BLYP run on Hf1 N6 Nb2 V3 in #156, uniaxial [112̄0] strain of +2% finished: density of states N(E) averaged over approximately EF ± 0.4 eV = 0.412 states/eV per atom
LAK run on N1 Se1 Ta1 in #14, uniaxial [010] strain of +1.6% finished: density of states N(E) averaged over approximately EF ± 0.4 eV = 0.088 states/eV per atom
PBE run on γ-iron orthosilicate in #227, (001) in-plane biaxial strain of +1.5% finished: density of states N(E) averaged over approximately EF ± 0.4 eV = 0.438 states/eV per atom, spin polarisation of the electronic states near the Fermi level = -99.90 %, largest single-site spin moment (m_max) = 3.586 Bohr magnetons, energy difference ΔE with respect to the unstrained lattice = 3.828 meV per atom, mean in-plane stress (negative in compression) = 4.119 GPa [observed: unstrained Fe2SiO4 (olivine, Pnma): ordered moment 3.9 μB (for Fe, Fe II site, neutron diffraction)]
WC run on Ni₃B (trinickel boride) in #62 finished: density of states N(E) averaged over approximately EF ± 0.4 eV = 0.900 states/eV per atom
PBEsol run on ordered W₀.₅Mo₀.₅Al₅ in #149 finished: density of states N(E) averaged over approximately EF ± 0.4 eV = 0.194 states/eV per atom
LDA run on Co1 Ir1 in #166, uniaxial [112̄0] strain of +1.2% finished: density of states N(E) averaged over approximately EF ± 0.4 eV = 1.291 states/eV per atom, largest single-site spin moment (m_max) = 1.320 Bohr magnetons, energy difference ΔE with respect to the unstrained lattice = 2.755 meV per atom, uniaxial stress (tension positive) = 5.974 GPa
PBE run on Al1 Na2 O4 V1 in #12, ferromagnetic finished: density of states N(E) averaged over approximately EF ± 0.4 eV = 0.279 states/eV per atom, spin polarisation of the electronic states near the Fermi level = 99.00 %, largest single-site spin moment (m_max) = 1.488 Bohr magnetons
LDA run on Ba4 Bi3 in #220 (remark: doubtful: the average over energy may be far from the value at the Fermi level itself, and can even change the other way) finished: density of states N(E) averaged over approximately EF ± 0.4 eV = 0.601 states/eV per atom